orthorhombic CsPbBr3, (010) surface plane, 6.8 Å thick by PBE+D3(BJ) => conduction band minimum below the vacuum level 2.17 eV
ordered Ga0.5Al0.5As [P3m1], (11-20) surface plane, 4.0 Å thick by DFT-LDA => conduction band minimum below the vacuum level 3.77 eV
Ga2O3, (100) film, about 12 Å thick by HSE => conduction band minimum below the vacuum level 4.48 eV
C1 Ge1 Si2 [Pmc21], (110) surface plane, 6.0 Å thick by GGA-PBE => conduction band minimum below the vacuum level 4.52 eV
stishovite (SiO2) [P42/mnm], (100) surface, 6.3 Å film by GGA-PBE => conduction band minimum below the vacuum level 4.38 eV [expt.: SiO2 (phase not stated): electron affinity = 0.9 eV]
ordered SnSe1.25S0.75 [Cm], isolated sheet, 1L by PBE+D3(BJ) (remark: doubtful) => conduction band minimum below the vacuum level 5.25 eV
β-BeO, (001) surface plane, 8.1 Å thick by GGA-PBEsol => conduction band minimum below the vacuum level 1.59 eV [expt.: BeO (P63mc): electron affinity = 1.5 eV]
As1 P1 [R3m], (11-20) surface plane, 9.1 Å thick by GGA-PBEsol => conduction band minimum below the vacuum level 4.83 eV
SiGe [Pmma], (001) surface, 5.5 Å film, hydrogen-capped by HSE06@PBE => conduction band minimum below the vacuum level 3.02 eV
wulfenite (PbMoO4) [I41/a], (001) surface plane, 6.0 Å thick by GGA-PBEsol => conduction band minimum below the vacuum level 4.08 eV
As2 Te3, neutral Te(As) in a sheet, 30-atom simulation cell by HSE06@PBE (remark: doubtful) => conduction band minimum below the vacuum level 3.84 eV
TiSiC2 [P3m1], (11-20) surface, 4.9 Å film by GGA-PBEsol => conduction band minimum below the vacuum level 3.87 eV
N2 Sc1 Y1 [P4/mmm], (110) surface plane, 4.7 Å thick by DFT-LDA => conduction band minimum below the vacuum level 2.93 eV
Sc2InN3 [C2/m], (100) surface, 6.8 Å film by GGA-PBEsol => conduction band minimum below the vacuum level 3.43 eV
Al2 Cl3 Ga2 P3 [C2], (100) surface plane, 20.5 Å thick by HSE06@PBE => conduction band minimum below the vacuum level 4.09 eV
InBP2 [P3m1], (11-20) surface, 3.7 Å film by PBE+D3(BJ) => conduction band minimum below the vacuum level 4.35 eV